{"compound": "Os₂TaTi", "space_group": "No. 225", "method": "PBE", "net magnetization [Bohr magnetons per atom]": 0.00}
{"compound": "BiPd₂Gd₂", "space_group": "No. 127", "method": "r2SCAN", "density [g/cm^3]": 10.57, "energy relative to competing phases [meV per atom]": 66, "cohesive energy [eV per atom]": 4.59, "electronic density of states at the Fermi level N(EF) [per eV per atom]": 0.55}
{"compound": "NbHfLuO₆", "space_group": "No. 7", "method": "PBEsol, harmonic", "lowest Γ-point optical phonon frequency (PBEsol, negative if imaginary) [cm^-1]": 83, "highest Γ-point phonon frequency without LO-TO splitting (PBEsol) [cm^-1]": 820, "lowest phonon frequency at cell-doubling q-points (PBEsol, negative if imaginary) [cm^-1]": 41, "PBEsol minimum phonon frequency ω_min (negative if imaginary, otherwise set to 0) [cm^-1]": 0, "ω_max (PBEsol phonons) [cm^-1]": 858, "centroid of the PBEsol phonon density of states [cm^-1]": 355}
{"compound": "PbLiKO₂", "space_group": "No. 12", "method": "HSE06+D3", "computed direct band gap [eV]": 3.54, "density [g/cm^3]": 5.74, "energy relative to competing phases [meV per atom]": 45}
{"compound": "LuEuN₂", "space_group": "No. 129", "method": "r2SCAN", "highest magnetic moment on any atom [μ_B]": 6.17, "saturation magnetic polarisation Js [T]": 1.19, "absolute spin polarisation at the Fermi level [%]": 100, "ferromagnetic stabilization energy relative to the lowest competing magnetic order [meV per magnetic atom]": 4}
{"compound": "Cu₃K₂P₂", "space_group": "No. 166", "method": "HSE06", "density [g/cm^3]": 2.91, "energy relative to competing phases [meV per atom]": 158}
{"compound": "Mn₂SrO₄", "space_group": "No. 40", "method": "PBEsol", "highest magnetic moment on any atom [μ_B]": 2.90, "saturation magnetic polarisation Js [T]": 0.00, "ferromagnetic stabilization energy relative to the lowest competing magnetic order [meV per magnetic atom]": -115}
{"compound": "NiAlO₆H₆", "space_group": "No. 1", "method": "r²SCAN+U+rVV10", "highest magnetic moment on any atom [μ_B]": 0.98, "saturation magnetic polarisation Js [T]": 0.00, "ferromagnetic stabilization energy relative to the lowest competing magnetic order [meV per magnetic atom]": -2}
{"compound": "Li3Y2As2P", "space_group": "R-3m", "method": "r²SCAN+rVV10", "density [g/cm^3]": 4.24, "energy relative to competing phases [meV per atom]": 9, "cohesive energy [eV per atom]": 4.24, "electronic density of states at the Fermi level N(EF) [per eV per atom]": 0.04}
{"compound": "K2SeO3", "space_group": "P-3m1", "method": "PBE", "density [g/cm^3]": 2.80, "energy relative to competing phases [meV per atom]": 9, "cohesive energy [eV per atom]": 3.76, "measured": "K2SeO3 (phase not stated): density = 2.851 g/cm³"}
{"compound": "LiHgBr3", "space_group": "Pnma", "method": "HSE06", "computed direct band gap [eV]": 3.31}
{"compound": "BaPd3H6", "space_group": "P6/mmm", "method": "r2SCAN", "QTAIM atomic charge q(H) [e]": -0.27}
{"compound": "Be₅Ir", "space_group": "No. 216", "method": "the RPA on formation and cohesion (on PBEsol's orbitals)", "RPA formation energy [eV per atom]": -0.42}
{"compound": "PbRb₂O₃", "space_group": "No. 62", "method": "DD-r²SCANH with spin-orbit coupling", "computed band gap [eV]": 3.96}
{"compound": "CuN₂I₂", "space_group": "No. 12", "method": "r2SCAN", "mean atomic volume [Å³/atom]": 30.8}
{"compound": "Pd3Bi", "space_group": "P4/mmm", "method": "r2SCAN", "density [g/cm^3]": 12.69, "cohesive energy [eV per atom]": 3.88, "electronic density of states at the Fermi level N(EF) [per eV per atom]": 0.44}